Formula & Case & Theory & Remark & Segregation energy from the same sort of site in bulk NiAl (negative if bound) (most stable site) [eV] \\
\hline
Mo-substituted Σ5 (310)[001] STGB (Ni site) of CsCl-type NiAl & 1.29 solute atoms per nm² & DFT-PBEsol & not checked against measurements & -1.17 \\